Ba3SeS2 (space group P-3m1), at 600 K
functional: r²SCAN+rVV10
median MFP of heat-carrying phonons: 18 nm
median speed of heat-carrying phonons: 1.9 km/s
median τ of heat-carrying phonons: 8.1 ps

CsH5P2O6 (space group C2/c)
functional: r2SCAN
remark: has imaginary modes
softest phonon mode frequency (negative if unstable): -479 cm⁻¹
maximum phonon frequency: 2824 cm⁻¹
maximum longitudinal phonon frequency at the Gamma point: 2824 cm⁻¹

YCoW2O8 (space group #3)
functional: r²SCAN+U
energy above hull (E_hull): 38 meV per atom
density: 7.48 g/cm3

K3Cu2HP4O14 (space group P-1)
functional: r2SCAN
energy above hull (E_hull): 0.0 meV per atom
cohesion energy: 4.86 eV/atom
density: 3.05 g/cm3